crystal	space group	method	long-wavelength refractive index	electronic contribution to the dielectric constant	RI at 589 nm	birefringence in the long-wavelength limit	optical birefringence at 589 nm	Abbe number
Rb2BiSbO4	C2	r²SCAN shifted to the HSE06 gap	1.93	3.72	2.00	0.165	0.190	18
Rb2Pt(SeO3)2	C2/m	r²SCAN+rVV10 shifted to the HSE06 gap	1.86	3.48	1.91	0.178	0.206	26